ZnPVO5 [C2/c, no. 15], neutral point defect v_Zn, 32-atom cell, from the pure elements | r2SCAN+D3(BJ) | formation energy: 1.17 eV
θ-Al2Cu [I4/mcm], neutral Cu vacancy, 24-atom cell, Al-rich | AM05 (remark: doubtful: it includes the strain energy of another functional's geometry) | formation energy: 0.75 eV
CdZn5S5Se [Cm], neutral S vacancy (site 1 of 5), 36-atom cell, from the pure elements | PET-OMat-S+D3(BJ) (machine-learned potential) | formation energy: 3.03 eV
W3Mo [P4/mmm], neutral C interstitial, 32-atom cell, from the pure elements | r2SCAN+D3(BJ)-ATM | formation energy: 1.99 eV
La2Au6Al [P-3m1, no. 164], neutral point defect H_i, 27-atom cell, from the pure elements | SevenNet-0 (machine-learned potential) | formation energy: 1.14 eV
Zn7S5Te2 [Cm, no. 8], neutral point defect S_i, 28-atom cell, from the pure elements | PET-OMat-S (machine-learned potential) | formation energy: 1.68 eV
NbCo2Sn [Pmma, no. 51], neutral point defect V_Nb (14-fold site), 32-atom cell, from the pure elements | MACE-MPA-0 (machine-learned potential) | formation energy: 0.89 eV
ordered W0.5Mo0.5Rh [Pmm2, no. 25], neutral point defect V_W, 32-atom cell, from the pure elements | WC (remark: doubtful: it includes the strain energy of another functional's geometry) | formation energy: 3.15 eV
Ba2ScZrO6 [Fm-3m, no. 225], neutral point defect Zr_i, 30-atom cell, from the pure elements | MACE-MPA-0 (machine-learned potential) | formation energy: -4.02 eV
NaCd2InS4 [I-42m], neutral In-on-Na antisite, 32-atom cell, from the pure elements | LDA (remark: doubtful: it includes the strain energy of another functional's geometry) | formation energy: 2.26 eV
ordered ZrSn0.5Si0.5Te [P-4m2, no. 115], neutral point defect V_Zr, 24-atom cell, from the pure elements | r²SCAN | formation energy: 3.15 eV
MgPtPdAg [Pmmm, no. 47], neutral point defect Pt_Ag, 32-atom cell, from the pure elements | r²SCAN | formation energy: -0.27 eV
MgCd2Zn2O5 [Cm], neutral Mg interstitial, 30-atom cell, from the pure elements | HSE06 (remark: doubtful: it includes the strain energy of another functional's geometry) | formation energy: 0.26 eV
LaFeAl11 [P-1, no. 2], neutral point defect H_i, 26-atom cell, from the pure elements | r2SCAN+SOC (remark: doubtful: it includes the strain energy of another functional's geometry) | formation energy: 0.24 eV
ordered Mg0.5Zn0.5O [P-42_1m, no. 113], neutral point defect V_Zn (site 1 of 2), 32-atom cell, from the pure elements | LDA (remark: doubtful: it includes the strain energy of another functional's geometry) | formation energy: 6.28 eV
Sc4Zn3Si [R-3m, no. 166], neutral point defect Sc_Zn (next to 8 Sc, 3 Si and 3 Zn), 32-atom cell, from the pure elements | TM (remark: doubtful: it includes the strain energy of another functional's geometry) | formation energy: 1.31 eV